{"compound": "hydroxylated anatase TiO2(001), with 4.7 terminal OH per nm²", "system": "F atom (bonded to 2 Ti of the surface) of reacted HF (split into F (on Ti) and H (on O)), coverage 0.78 per nm²", "method": "HSE06 ΔSCF on r²SCAN+rVV10 geometries", "remark": "not checked against measurements; the real surface's full reconstruction is left out; other products may be lower", "F 1s binding energy shift relative to F bonded to H in gas-phase HF [eV]": -5.08}